Within DFT-r2SCAN, M'-LuTaO4 in P2/c (at 5 GPa) is found to have an enthalpy relative to the P-4m2 structure of -178.9 meV/atom. Within DFT-PBEsol, reidite (SiZrO4) (pressurized to 3 GPa) is found to have an enthalpy relative to the P-4m2 structure of -485.6 meV/atom.